Simulation summary

Crystal & Symmetry & Case & Method & d$_{NN}$(Nb) at the dislocation core, q = +1 [Å] & net atomic charge of Nb at the dislocation core from Löwdin population analysis, charge state +1 [e] & Core-centre distance of the minimum-energy site, charge +1 [Å] & Excess Voronoi volume, in the undecorated dislocation core, of the lowest-energy site for defect charge +1 [%] \\
\hline
SiC & F-43m & Nb on Si's site at the Si core of the 30° Shockley partial, Burgers vector 1/6⟨112⟩, line along ⟨110⟩, glide plane (111), core structure: glide set, with its core atoms paired along the line, one defect per 12.3 Å of line & DFT (r2SCAN) & 2.03 & 1.23 & 2.5 & 5.8 \\